[r2SCAN with HSE06 band edges] YAl3N4 (Cm), Zr on Y's site, an ordered alloy, in the growth that favours it most, with chemical potentials relative to the elements of -3.08 eV for Zr and -2.89 eV for Y (remark: the host itself is unstable; the chemical potentials are unsure; not checked against measurements): formation energy at the VBM for charge state +1 = -3.01 eV, formation energy at the VBM for charge state -1 = 4.99 eV, defect formation energy E^f for a mid-gap Fermi level = -1.16 eV
[r2SCAN with HSE06 band edges] PbZrO3 (Pbam), P on Zr's site, in the growth that favours it most, with chemical potentials relative to the elements of -3.52 eV for P and -6.26 eV for Zr (remark: not checked against measurements): formation energy at the VBM for charge state +1 = 0.04 eV, formation energy at the VBM for charge state -1 = 6.43 eV, defect formation energy E^f for a mid-gap Fermi level = 1.97 eV
[r2SCAN with HSE06 band edges] wurtzite AlN, vanadium substituting for Al, dopant-favourable growth limit, (Δμ_V, Δμ_Al) = (-0.57, -1.12) eV with respect to the elements (remark: an unsure finite-size correction; not checked against measurements): formation energy at the VBM for charge state -3 = 18.45 eV
[r2SCAN with HSE06 band edges] zinc blende AlP, Sb substituting for P (Sb_P), dopant-favourable growth limit, (Δμ_Sb, Δμ_P) = (0, -0.95) eV with respect to the elements (remark: not checked against measurements): formation energy at the VBM for charge state 0 = 0.65 eV, defect formation energy E^f for a mid-gap Fermi level = 0.65 eV
[r2SCAN with HSE06 band edges] anatase TiO₂, Cu substituting for Ti (Cu_Ti), dopant-favourable growth limit, (Δμ_Cu, Δμ_Ti) = (-0.47, -7.8) eV with respect to the elements (remark: not converged with the cell's size; not checked against measurements): formation energy at the VBM for charge state -3 = 9.26 eV
[r2SCAN with HSE06 band edges] 3C-SiC (F4̄3m), La substituting for Si (La_Si), dopant-favourable growth limit, (Δμ_La, Δμ_Si) = (-1.03, -0.58) eV with respect to the elements (remark: not converged with the cell's size; not checked against measurements): formation energy at the VBM for charge state 0 = 6.72 eV, formation energy at the VBM for charge state -1 = 8.24 eV, defect formation energy E^f for a mid-gap Fermi level = 6.72 eV
[r2SCAN with HSE06 band edges] rutile GeO₂, Si substituting for Ge (Si_Ge), dopant-favourable growth limit, (Δμ_Si, Δμ_Ge) = (-3.61, 0) eV with respect to the elements (remark: not checked against measurements): formation energy at the VBM for charge state +1 = 0.48 eV, formation energy at the VBM for charge state 0 = 0.70 eV, defect formation energy E^f for a mid-gap Fermi level = 0.70 eV
[r2SCAN with HSE06 band edges] c-Si, interstitial W (Wᵢ), growth conditions chosen to minimise the dopant's formation energy, W chemical potential -0.93 eV referenced to the element (remark: a lower state may be missing; the defect may not keep this charge in a larger cell; an unsure finite-size correction; not checked against measurements): formation energy at the VBM for charge state +3 = 4.62 eV
[r2SCAN+rVV10 with HSE06 band edges] monoclinic As₂Se₃ (P2₁/c), interstitial B (Bᵢ), growth conditions chosen to minimise the dopant's formation energy, B chemical potential -0.24 eV referenced to the element (remark: a lower state may be missing; not checked against measurements): formation energy at the VBM for charge state +3 = 0.25 eV, formation energy at the VBM for charge state +2 = 0.98 eV, formation energy at the VBM for charge state +1 = 0.63 eV, formation energy at the VBM for charge state 0 = 1.63 eV, formation energy at the VBM for charge state -1 = 2.90 eV, defect formation energy E^f for a mid-gap Fermi level = 1.63 eV
[r2SCAN with HSE06 band edges] beta-Si₃N₄, P substituting for N (P_N), 6h lattice site, 3-fold coordinated by silicon, mean distance 1.74 Å, best-case growth for forming this defect, phosphorus chemical potential at -0.11 eV and nitrogen at -2.04 eV with respect to their elemental values (remark: not converged with the cell's size; the defect may not keep this charge in a larger cell; an unsure finite-size correction; not checked against measurements): formation energy at the VBM for charge state +4 = 2.95 eV, formation energy at the VBM for charge state +3 = 2.39 eV
[r2SCAN with HSE06 band edges] B4 C1 (Cm), interstitial W (Wᵢ), growth conditions chosen to minimise the dopant's formation energy, W chemical potential -0.78 eV referenced to the element (remark: a lower state may be missing; not checked against measurements): formation energy at the VBM for charge state +2 = 5.42 eV, formation energy at the VBM for charge state +1 = 7.06 eV, formation energy at the VBM for charge state 0 = 8.73 eV, formation energy at the VBM for charge state -1 = 11.45 eV, formation energy at the VBM for charge state -2 = 14.63 eV, formation energy at the VBM for charge state -3 = 18.37 eV
[r2SCAN with HSE06 band edges] ZnInGaO₄ (zinc indium gallium oxide) (R3m), B substituting for O (B_O), 3a site, 3-fold coordinated by Ga, average neighbour distance 1.91 Å, at the chemical potentials giving the lowest formation energy, μ_B = -2.19 eV and μ_O = -3.07 eV referenced to the elements (remark: an unsure finite-size correction; not checked against measurements): formation energy at the VBM for charge state +4 = -4.47 eV
[r2SCAN+rVV10 with HSE06 band edges] 2H-MoSe₂ (P6₃/mmc), As substituting for Se (As_Se), dopant-favourable growth limit, (Δμ_As, Δμ_Se) = (-0.19, -0.87) eV with respect to the elements (remark: not checked against measurements): formation energy at the VBM for charge state -1 = 1.11 eV, defect formation energy E^f for a mid-gap Fermi level = 0.42 eV
[r2SCAN+rVV10 with HSE06 band edges] 1T-HfS2 (P-3m1), interstitial C, in the growth that favours it most, with chemical potentials relative to the elements of 0 eV for C (remark: a lower state may be missing; not checked against measurements): formation energy at the VBM for charge state +4 = 1.73 eV, formation energy at the VBM for charge state +3 = 2.22 eV, formation energy at the VBM for charge state +2 = 2.61 eV, formation energy at the VBM for charge state +1 = 3.22 eV, formation energy at the VBM for charge state 0 = 3.91 eV, formation energy at the VBM for charge state -1 = 4.87 eV
[r2SCAN with HSE06 band edges + a polaron self-interaction correction] HfZrO₄ (hafnium zirconium oxide) (P1̄), interstitial Li (Liᵢ), chemically ordered alloy, growth conditions giving the lowest formation energy, Δμ(Li) = -0.61 eV with respect to elemental Li (remark: a lower state may be missing; not checked against measurements): formation energy at the VBM for charge state 0 = 1.63 eV
[r2SCAN with HSE06 band edges] α-AlF₃ (R3̄c), interstitial W (Wᵢ), growth conditions chosen to minimise the dopant's formation energy, W chemical potential 0 eV referenced to the element (remark: a lower state may be missing; not checked against measurements): formation energy at the VBM for charge state +1 = 3.63 eV, formation energy at the VBM for charge state -2 = 29.32 eV
[r2SCAN with HSE06 band edges] ScAl7N8 (Cm), B on N's site, an ordered alloy, on the 2a site with 4 Al neighbours at a mean 1.94 Å, in the growth that favours it most, with chemical potentials relative to the elements of -0.7 eV for B and -3.05 eV for N (remark: the host itself is unstable; the chemical potentials are unsure; an unsure finite-size correction; not checked against measurements): formation energy at the VBM for charge state +4 = -2.51 eV, formation energy at the VBM for charge state +3 = -1.12 eV
[r2SCAN with HSE06 band edges] B20 RuSi, interstitial F (Fᵢ), growth conditions chosen to minimise the dopant's formation energy, F chemical potential -3.91 eV referenced to the element (remark: an unsure finite-size correction; a lower state may be missing; not checked against measurements): formation energy at the VBM for charge state +1 = 5.08 eV, formation energy at the VBM for charge state 0 = 5.70 eV, defect formation energy E^f for a mid-gap Fermi level = 5.45 eV
[r2SCAN+rVV10 with HSE06 band edges] wurtzite CdSe (P63mc), Br on Se's site, in the growth that favours it most, with chemical potentials relative to the elements of -1.57 eV for Br and -1.45 eV for Se (remark: not checked against measurements): formation energy at the VBM for charge state +1 = -1.06 eV, defect formation energy E^f for a mid-gap Fermi level = -0.27 eV
[r2SCAN+rVV10 with HSE06 band edges + a hydrogenic model with r2SCAN's band mass] GaSb-I, C substituting for Sb (C_Sb), dopant-favourable growth limit, (Δμ_C, Δμ_Sb) = (0, -0.42) eV with respect to the elements (remark: an unsure finite-size correction; not checked against measurements): formation energy at the VBM for charge state 0 = 2.50 eV
[r2SCAN+rVV10 with HSE06 band edges] Ge4Se3S (P-1), C on Ge's site, an ordered alloy, on the 2i site with 3 Se neighbours at a mean 2.55 Å, in the growth that favours it most, with chemical potentials relative to the elements of 0 eV for C and 0 eV for Ge (remark: not checked against measurements): formation energy at the VBM for charge state +2 = 3.41 eV, formation energy at the VBM for charge state +1 = 3.54 eV, formation energy at the VBM for charge state 0 = 4.08 eV, defect formation energy E^f for a mid-gap Fermi level = 4.08 eV
[r2SCAN with HSE06 band edges] α-Ga2O3 (R-3c), S on O's site, in the growth that favours it most, with chemical potentials relative to the elements of 0 eV for S and -2.1 eV for O (remark: not checked against measurements): formation energy at the VBM for charge state +2 = -0.85 eV, formation energy at the VBM for charge state +1 = 1.15 eV, formation energy at the VBM for charge state 0 = 2.59 eV, defect formation energy E^f for a mid-gap Fermi level = 2.59 eV
[r2SCAN with HSE06 band edges] sapphire (Al₂O₃), interstitial Ar (Arᵢ), growth conditions chosen to minimise the dopant's formation energy, Ar chemical potential 0 eV referenced to the element (remark: a lower state may be missing; the guest may have taken a host atom's site; not checked against measurements): formation energy at the VBM for charge state +2 = 7.59 eV
[r2SCAN with HSE06 band edges] paratellurite (TeO₂), interstitial C (Cᵢ), growth conditions chosen to minimise the dopant's formation energy, C chemical potential -0.92 eV referenced to the element (remark: a lower state may be missing; not checked against measurements): formation energy at the VBM for charge state +4 = -5.12 eV, formation energy at the VBM for charge state +3 = -3.00 eV, formation energy at the VBM for charge state +2 = -1.14 eV, formation energy at the VBM for charge state +1 = 2.08 eV, formation energy at the VBM for charge state 0 = 4.16 eV, formation energy at the VBM for charge state -1 = 7.24 eV